Calculated properties

[RPBE] Ag at the Σ5 (001) twist grain boundary in fcc Ir, one solute atom per 0.74 nm² (remark: the same calculation in r2SCAN missed its lab check): min E_seg vs. substitutional solute in bulk Ir (E_seg < 0: segregation favored) = -0.85 eV